First-principles data

* S2SeZn3 (space group P3m1): LDA mean atomic volume 19.5 Å^3/atom